r²SCAN+rVV10 predicts that the etch step (*O)2Si(OH)2 + H2O(g) → (*O)Si(OH)3 + *OH (H2O breaking the Si-O back bond, with a neighbouring group of the surface as the proton's relay) on amorphous SiO₂ with a surface OH concentration of 4.1 × 10¹⁴ cm⁻² (at a site where one Si atom starts bonded to O at 1.60, O at 1.63, O at 1.64, O at 1.64 Å, 1.45 nm² cell) (remark: one patch of a glass that a learned potential made; one site of one small amorphous model; the surface is metastable, as it has a lower form) has a QTAIM charge of the reacting Si atom in the transition state of 3.33 e.

r²SCAN+rVV10 predicts that the reaction C2H3O2* + H* → AcOH at a full inhibitor layer of acetic acid (bound by AcOH + NH2* → C2H3O2* + NH3; 4.3 per nm²) on amorphous Si3N4 with 4.3 NH2 and 4.3 NH per nm² (1.16 nm² cell) (remark: one patch of a glass that a learned potential made; the saddle may be that of another motion; the slab has a lower form) has a Bader net atomic charge of the reacting Si at the saddle point of 3.22 e, a Bader net atomic charge of the reacting N at the saddle point of -2.32 e, a Bader net atomic charge of the reacting H at the saddle point of 0.67 e and a Bader net atomic charge of the reacting O at the saddle point of -1.19 e.